DFT-r2SCAN gives In2Na2SiS6 [Cc] a formation energy per atom of -1.03 eV atom⁻¹.